{"formula": "Sr2CaPd9", "sg": "R-3m, #166", "xc": "r2SCAN", "shear modulus of elasticity [GPa]": 37.6, "elastic modulus (E) [GPa]": 101, "Poisson ratio (ν)": 0.34, "mass per unit volume [g cm⁻³]": 8.54, "bulk modulus [GPa]": 107, "universal anisotropic index": 0.17}
{"formula": "Hg2CdS3", "sg": "Cmc21", "xc": "r2SCAN+rVV10", "mean Bader charge on mercury atoms [e]": 0.60, "mean Bader charge on cadmium atoms [e]": 0.94, "mean Bader charge on sulfur atoms [e]": -0.71}
{"formula": "MgPdAl2", "sg": "Cmcm, #63", "xc": "r2SCAN", "wavelength of the dip in reflectivity [nm]": 500, "dip reflectivity R_dip [%]": 51}
{"formula": "KI", "sg": "Pm-3m", "xc": "r2SCAN+rVV10", "minimum K–I interatomic distance [Å]": 3.67}
{"formula": "Y2CoZn2", "sg": "C2/m, #12", "xc": "r2SCAN", "shear modulus of elasticity [GPa]": 26.2, "elastic modulus (E) [GPa]": 69.7, "Poisson ratio (ν)": 0.33, "mass per unit volume [g cm⁻³]": 6.01, "bulk modulus [GPa]": 68.8, "universal anisotropic index": 1.4}
{"formula": "gadolinium scandate", "sg": "R-3c, #167", "xc": "r2SCAN", "net magnetization [μB/atom]": 0.00}
{"formula": "Tl3La2UTe6", "sg": "C2/m, #12", "xc": "r2SCAN+rVV10", "electron m* (∥ a) [m_e]": 0.58, "b-axis electron effective mass [m_e]": 0.65, "effective electron mass along c* [m_e]": 2.3}
{"formula": "Na6MoBr12", "sg": "R-3, #148", "xc": "r2SCAN+rVV10", "heat of formation [eV/atom]": -1.23}
{"formula": "Ce4UO10", "sg": "I4/m, #87", "xc": "r2SCAN+U", "mean Bader charge on cerium atoms [e]": 2.38, "mean Bader charge on uranium atoms [e]": 2.87, "mean Bader charge on oxygen atoms [e]": -1.24}
{"formula": "Ca2Rh2Zn", "sg": "C2/c, #15", "xc": "r2SCAN", "shear modulus of elasticity [GPa]": 27.9, "elastic modulus (E) [GPa]": 74.6, "Poisson ratio (ν)": 0.33, "mass per unit volume [g cm⁻³]": 5.74, "bulk modulus [GPa]": 73.9, "universal anisotropic index": 0.54}
{"formula": "AgGe2SiP4", "sg": "Fmm2", "xc": "r2SCAN", "elastic constant C44 [GPa]": 54.1, "elastic constant C55 [GPa]": 49.9, "elastic constant C66 [GPa]": 34.2}
{"formula": "La2Rh4AsP3", "sg": "P-4m2, #115", "xc": "r2SCAN", "compression modulus [GPa]": 148}